wurtzite cadmium selenide, W_{Cd} defect | DD-RSH-CAM | nearest-neighbor W-Se distance (charge state +2): 2.44 Å | W dopant offset from the lattice site at q = +2: 0.02 Å | nearest-neighbor W-Se distance (charge state +1): 2.50 Å | W dopant offset from the lattice site at q = +1: 0.13 Å